formula	symmetry	system	method	remark	result
H/Si(001)-(2×1) (fully covered apart from the reacting sites)	-	band of the antisymmetric deformation of SiH3 bonded to Ge (4 modes per cell) at the reacting site after the step Si2H6(g) → SiH3* + SiH3* (at neighbouring atoms of two dimers in one row (bare Ge and bare Ge)), 2.4 nm² cell	GGA-PBEsol	not checked against measurements; the product may have lower forms	infrared intensity per cell for polarization perpendicular to the surface 6.4 km/mol
[11̄00](224̄3) STGB of hcp Os	-	-	RPBE	the same calculation in r2SCAN missed its lab check	excess energy of the grain boundary per unit area 2.468 J/m^2
gas-phase DI channel e⁻ + WCl₃(OH) → 2e⁻ + WCl₂(OH)⁺ + Cl	-	-	CCSD(T)//ωB97X-D3(BJ)	not checked against measurements; a ground state's spin is unsure	thermochemical threshold at 0 K 11.37 eV
α-GeSe	Pnma	Na on Ge's site	DD-RSH-CAM	-	r_min(Na–Se), charge state q = -1 2.87 Å; off-center displacement of Na (charge state -1) 0.40 Å
low-cristobalite SiO₂(101) with 4.9 single silanol groups per square nanometre	-	reaction O-Hf(NEtMe)3* + Me2NNH2 → O-Hf(NEtMe)2(NHNMe2)* + HNEtMe (co-reactant's ligand exchange; following O-H* + Hf(NEtMe)4 → O-Hf(NEtMe)3* + HNEtMe; the grafted Hf is bonded to one O and one OH of the surface), 1.63 nm² cell	RPBE//r2SCAN+rVV10	r2SCAN+rVV10 missed its lab check on barriers; a higher saddle may lie on the way; a lower path may exist	activation energy from the adsorbed state 1.79 eV; saddle-point energy relative to the separated reactants 1.77 eV; reverse barrier from the adsorbed products 0.37 eV
C₂H₂ on clean Rh(111)	-	coverage 1.01 per nm², intact	r2SCAN+rVV10	some Bader basins are ill defined	adsorbate charge state from Bader charge analysis (net charge, electron gain negative) -0.32 e
gas-phase reaction Ag(OtBu) → Ag + OtBu	-	-	a collision-limit estimate on PBE0-D3(BJ)	not checked against measurements	log10(k∞,max/s⁻¹) at 200 °C -2.5; log10(k∞,max/s⁻¹) at 300 °C 0.8; log10(k∞,max/s⁻¹) at 400 °C 3.1
amorphous In-Ga-Zn-O (In:Ga:Zn = 3:1:2)	-	In atom (bonded to 5 O at 2.09 to 2.26 Å), defect-free, quenched sample 6	r²SCAN	such values missed their lab check, which had only other elements; a learned potential made the glass	¹¹⁵In nuclear quadrupole coupling constant (C_Q) -233 MHz; electric field gradient asymmetry parameter 0.54